Simulation summary

electron-impact cracking of TaF₂(OH) gas to TaF₂⁺ + OH + 2e⁻ | r2SCAN-D4//ωB97X-D3(BJ) (remark: not checked against measurements) | thermochemical threshold energy at 0 K: 13.39 eV